HSE06 run on tetragonal B2Ti2W [P4/mbm] finished: V/N = 11 Å³ per atom
MACE-MPA-0 (machine-learned potential) run on tetragonal LaMnSi [P4/nmm] finished: V/N = 21 Å³ per atom
PBEsol run on orthorhombic CrNi6Ta [Pmm2] finished: a-axis length = 4.105 Å, cell parameter along the b axis = 4.999 Å, cell parameter along the c axis = 4.386 Å, mass per unit volume = 10.80 g/cm³, mean distance to the closest neighbouring atom = 2.438 Å
PBEsol run on monoclinic Ir2MnSm2 [C2/m] finished: net spin moment = 2.3 μ_B/atom
SOGGA run on rhombohedral Co3Ga4Pt [R3], nonmagnetic calculation finished: near-Fermi-level density of states (DOS, window half-width ≈ 0.4 eV) = 0.891 states/eV per atom
r2SCAN+D3(BJ) run on monoclinic PtSe4Ta [P2/m] finished: formation enthalpy = -0.6 eV per atom
LDA run on cubic AuIn2 [Fm-3m], (110) biaxial strain, ε = +1.5% finished: near-Fermi-level density of states (DOS, window half-width ≈ 0.2 eV) = 0.341 states/eV per atom, average Fermi velocity = 11.44 10⁵ m/s, elastic strain energy = 2.546 meV atom⁻¹, direction-averaged in-plane stress σ_ip (positive for tension) = 1.481 GPa
r2SCAN0 run on Pb5MgSe3Te3 [P3m1] finished: calculated direct band gap = 1.865 eV
PBEsol run on trigonal BiCsHIn [P3m1], (0001) biaxial strain, ε = +1% finished: V/N = 32 Å³ per atom
rigid-ion Morse (force field) run on orthorhombic MgO6Zn5 [C222], (010) biaxial strain, ε = +1.6% finished: elastic strain energy = 1.316 meV atom⁻¹, direction-averaged in-plane stress σ_ip (positive for tension) = 1.066 GPa
AM05 run on davemaoite (CaO3Si) [Pm-3m], (001) biaxial strain, ε = -2.25% finished: elastic strain energy = 12.53 meV atom⁻¹, direction-averaged in-plane stress σ_ip (positive for tension) = -10.04 GPa
HSE06 run on rhombohedral As5In6P [R3] finished: calculated E_gap = 0.6 eV
r²SCAN run on tetragonal CoInMn2N [P4/mmm], (001) biaxial strain, ε_∥ = +2%, ε_⊥ = 0 finished: net spin moment = 1.4 μ_B/atom
r²SCAN run on tetragonal AlIrTaTc [P4_2/mmc] finished: formation enthalpy = -0.8 eV per atom
LDA run on rhombohedral S4Sb3 [R-3m] finished: near-Fermi-level density of states (DOS, window half-width ≈ 0.2 eV) = 0.394 states/eV per atom
r2SCAN+rVV10 run on triclinic C24H10F24N10Co2 [P-1] finished: B_0 = 12 GPa
LDA run on monoclinic Cl2Cs2F4Hf [C2/m] (remark: doubtful: it relaxed to a cell whose proportions differ from the given one's by over 8%) finished: lowest optical phonon frequency at Γ (imaginary shown as negative) = 36.51 1/cm
r2SCAN+rVV10 run on trigonal Hf3Mo2Se9Te [P3m1] finished: V/N = 24 Å³ per atom
r2SCAN+SOC run on Ba4Rh2AgAuN2 [I4/mmm] finished: near-Fermi-level density of states (DOS, window half-width ≈ 0.4 eV) = 0.405 states/eV per atom
PBEsol run on monoclinic Ti2V6Zr [C2/m], with the lattice vectors of ZrTi2Nb6 finished: Debye temperature Θ_D from the average sound velocity = 188.7 K
PBEsol run on monoclinic Fe2MnNi2Pt [P2/m] finished: net spin moment = 1.6 μ_B/atom
PBEsol run on orthorhombic Au4Cu3Pt [Pmmm] finished: V/N = 15 Å³ per atom
HSE06 run on tetragonal ordered Ta0.5Nb0.5Sn2 [I422], (110) biaxial strain, ε = +1.5% finished: V/N = 23 Å³ per atom
MACE-MPA-0 (machine-learned potential) run on orthorhombic As2O10PTa [Fmmm], under 8 GPa pressure finished: V/N = 10 Å³ per atom
PET-MAD-S 1.6 (machine-learned potential) run on tetragonal As2CuSrZn [I-4m2] finished: lowest optical phonon frequency at Γ (imaginary shown as negative) = 72.64 1/cm
LDA run on orthorhombic NaO [Cmce] finished: v_t (polycrystal) = 3.382 km/s, Debye temperature Θ_D from the average sound velocity = 487.8 K
PET-OMat-S (machine-learned potential) run on Fe3CuPtNi7 [Pmmm] finished: formation enthalpy = -0.1 eV per atom
MACE-MPA-0 (machine-learned potential) run on tetragonal Sb2Y [P4/nmm] finished: formation enthalpy = -0.7 eV per atom
HSE06 run on B2 AlIr [Pm-3m] (remark: doubtful) finished: average Fermi velocity = 6.403 10⁵ m/s
AM05 run on monoclinic ordered Sr0.5Ca0.5N2 [C2] finished: calculated E_gap = 0.0 eV
PBEsol run on monoclinic IrN2 [P2_1/c] finished: calculated direct band gap = 0.936 eV
PBEsol run on orthorhombic CFe2V [Pna2_1], -0.75% uniaxial strain parallel to [100] finished: V/N = 9 Å³ per atom